Formula; Space group; Theory; Computed bandgap [eV]; experimental value
NaAg₂YF₆; #12; DFT-HSE06; 4.4; -
LiSr₂MnH₆; #225; DFT-HSE06; 3.3; -
Sr3Sc2Bi4; C2/m; DFT-HSE06; 0.9; -
SrTiO₃; #99; DFT-HSE06; 3.4; SrTiO3 (perovskite): band gap 3.2 eV (n-type anode, band-gap light photon energy)
CaPd₃S₄; #223; DFT-HSE06; 0.0; -
KSrCuH₄; #11; DFT-HSE06; 3.6; -
Sr₃AgN; #221; r2SCAN+rVV10; 0.0; -
Li2PtCl4; P4/mmm; DFT-HSE06; 2.4; -
CsNa₃Li₁₂Ge₄O₁₆; #87; DFT-HSE06; 5.8; -
CsSbO(OH)₄; #2; DFT-HSE06; 5.4; -
NpS₂Br₂; #12; DFT-HSE06; 2.0; -
Nb₃Ir₂In₃; #189; DFT-r2SCAN; 0.0; -
Ca₄Th₃UN₈; #166; DFT-HSE06; 0.0; -
YCoRh₂Ga₄; #166; DFT-r2SCAN; 0.0; -
Zn3TeO6; C2/c; DFT-HSE06; 3.2; -
NiRuGa₂; #225; DFT-r2SCAN; 0.0; -
YMgNi17; R3m; DFT-r2SCAN; 0.0; -
Rb₂CuHgF₆; #139; DFT-r2SCAN; 1.1; -
C5H8ClN3; C2/m; DFT-HSE06; 3.7; -
RbAgCeF₆; #149; DFT-HSE06; 3.0; -
NbHTeSe; #160; DFT-HSE06; 1.6; -
CsMgH₃; #59; DFT-HSE06; 3.9; -
GaIF; #2; DFT-HSE06; 3.1; -
Ag₂Ga₇; #162; DFT-r2SCAN; 0.0; -
TiCoBeGa; #216; DFT-HSE06; 0.8; -
Ta₃W(PO₄)₆; #146; DFT-HSE06; 1.5; -
Ba₂MoO₅; #33; GW (G0W0 from r2SCAN); 4.6; -
CsTl₂InCl₆; #148; DFT-HSE06; 4.8; -
K₄NaF₆; #167; DFT-HSE06; 0.0; -
Co₃RhSb₄; #10; DFT-r2SCAN; 0.0; -
Sc₆NiZn₅; #65; DFT-r2SCAN; 0.0; -
Ag₃TeS₃; #11; DFT-HSE06; 0.0; -